Compound	Symmetry	Functional	Density of states within about 0.2 eV of the Fermi level [states/eV per atom]
AgAl4Si	R-3m, rhombohedral	SCAN	0.274
CaZnSn	P4/nmm, tetragonal	vdW-DF-cx	0.217
Sn3Pb2Si3	Amm2	DFT-LDA	0.139
Bi2Te5	C2/m, monoclinic	vdW-DF2	0.189